DFT results

the (100) ZrTi2O surface (Cmmm) (thickness t = 9.3 Å) was studied in DFT-r2SCAN, where its work function equals 3.92 eV.

Within MACE-MPA-0 (machine-learned potential), In2AlGaO6 (R3) is found to have an incompressibility of 180 GPa.